{"compound": "gaseous PF3", "method": "PBE0-D3(BJ)", "P-F distance [Å]": 1.57}
{"compound": "gaseous PFCl2", "method": "PBE0-D3(BJ)", "P-F distance (centre to ligand) [Å]": 1.582, "P-Cl distance (centre to ligand) [Å]": 2.045, "intrinsic atomic orbital charge on the central P [e]": 0.99, "Bader charge on the central P [e]": 1.94}